Sr2RhPtN [P4/mmm], As substituting for N, 1 in 6 by r2SCAN → lattice constant a 5.427 Å, lattice constant c 3.843 Å, mean distance from the doped site to its 2 nearest neighbours 2.248 Å, change in volume per atom 6.235 %
Mg14 Sn1 Y1 [Amm2, #38] by r2SCAN → lattice constant a 10.38 Å, lattice constant b 6.320 Å, lattice constant c 11.34 Å
B2 C1 La1 [R-3m, #166] by r2SCAN → lattice constant a 6.715 Å, lattice constant c 11.95 Å
Cl1 K1 O2 [Cmcm, #63], P on the O site (P_O), 12.5% P by r2SCAN → lattice constant a 6.333 Å, lattice constant b 6.821 Å, lattice constant c 7.464 Å, mean distance from the doped site to its nearest neighbour 1.993 Å, change in volume per atom 12.91 %
As2 B5 P1 Sb2 [Imm2, #44] by r2SCAN → lattice constant a 3.474 Å, lattice constant b 3.476 Å, lattice constant c 24.73 Å
kesterite CZTSe, Hf on the Sn site (Hf_Sn), 1 in 4 by r2SCAN → lattice constant a 5.698 Å, lattice constant c 11.37 Å, mean distance from the doped site to its 4 nearest neighbours 2.536 Å, change in volume per atom -0.174 %
Al3 In3 S2 Te4 [Cm, #8] by HSE06+D3 → lattice constant a 19.04 Å, lattice constant b 3.978 Å, lattice constant c 10.44 Å, density 4.391 g/cm³, mean distance to the nearest neighbour 2.572 Å, β of the conventional cell 107.0 °
CaCrF5 [C2/c], Br substituting for F (site 2 of 3), 1 in 20 by r2SCAN → lattice constant a 8.893 Å, lattice constant b 6.590 Å, lattice constant c 7.570 Å, mean distance from the doped site to its nearest neighbour 2.417 Å, change in volume per atom 1.296 %
Sc5 Si1 Te5 [P-1, #2] by r2SCAN → lattice constant a 5.806 Å, lattice constant b 7.111 Å, lattice constant c 8.177 Å
Al1 K1 S2 [C2, #5] by r2SCAN → lattice constant a 12.13 Å, lattice constant b 7.035 Å, lattice constant c 5.827 Å
Pd1 S4 Sn1 [C2/m, #12] by r2SCAN+D3(BJ) → lattice constant a 11.25 Å, lattice constant b 3.603 Å, lattice constant c 6.184 Å
Al4 Co2 Cu1 Ni1 [Pmm2, #25], Ru on the Co site (Ru_Co) (site 1 of 2), 1 in 8 by r2SCAN → lattice constant a 2.847 Å, lattice constant b 4.078 Å, lattice constant c 8.203 Å, mean distance from the doped site to its 8 nearest neighbours 2.520 Å, change in volume per atom 1.218 %
Au1 Pt2 Zn6 [C2/m, #12], Ga on the Zn site (Ga_Zn) (next to 3 Au, 4 Pt and 5 Zn), 1 in 24 by r2SCAN → lattice constant a 8.577 Å, lattice constant b 3.846 Å, lattice constant c 8.262 Å, mean distance from the doped site to its 12 nearest neighbours 2.763 Å, change in volume per atom 0.237 %
Bi6 Ca1 Sr1 [P4/mmm, #123] by r2SCAN → lattice constant a 4.923 Å, lattice constant c 10.41 Å
Ta2AuAl [I4/mmm] by r2SCAN → lattice constant a 3.911 Å, lattice constant c 8.761 Å, density 14.52 g/cm³, mean distance to the nearest neighbour 2.765 Å, shortest distance between two atoms 2.765 Å
Ga2 Pd1 Ru1 [Fm-3m, #225] by r2SCAN → lattice constant a 6.055 Å
Ba2HgO2Br2 [C2/m] by HSE06 → lattice constant a 12.19 Å, lattice constant b 4.296 Å, lattice constant c 8.415 Å, density 5.904 g/cm³, mean distance to the nearest neighbour 2.577 Å, β of the conventional cell 121.6 °
La5B2N4O2 [P-1] by r2SCAN → lattice constant a 3.652 Å, lattice constant b 6.510 Å, lattice constant c 9.042 Å
Cd1 O4 Si1 Zn1 [Cm, #8], Au on the Zn site (Au_Zn) (3-fold site), 1 in 4 by r2SCAN → lattice constant a 10.64 Å, lattice constant b 5.628 Å, lattice constant c 6.251 Å, mean distance from the doped site to its 3 nearest neighbours 2.038 Å, change in volume per atom 1.641 %
Cd2 Mg1 O3 [Cmc21, #36] by HSE06 → lattice constant a 10.53 Å, lattice constant b 6.067 Å, lattice constant c 5.483 Å, density 5.633 g/cm³, mean distance to the nearest neighbour 2.044 Å, shortest distance between two atoms 1.969 Å
Cd4 Te5 Zn1 [Cm, #8], Bi on the Te site (Bi_Te) (site 3 of 5), 1 in 15 by r2SCAN → lattice constant a 15.28 Å, lattice constant b 4.546 Å, lattice constant c 11.21 Å, mean distance from the doped site to its 4 nearest neighbours 2.797 Å, change in volume per atom 0.322 %
Ag1 Cl6 K1 Os1 [P312, #149], Se on the Cl site (Se_Cl), 1 in 18 by r2SCAN → lattice constant a 6.741 Å, lattice constant c 6.553 Å, mean distance from the doped site to its nearest neighbour 2.271 Å, change in volume per atom -0.548 %
Ga1 Sr1 Zn3 [I4mm, #107] by r2SCAN → lattice constant a 4.350 Å, lattice constant c 10.60 Å
Bi1 In2 La1 Se4 [P2/m, #10] by r2SCAN → lattice constant a 7.486 Å, lattice constant b 4.327 Å, lattice constant c 7.961 Å, density 6.063 g/cm³, mean distance to the nearest neighbour 3.061 Å, β of the conventional cell 108.4 °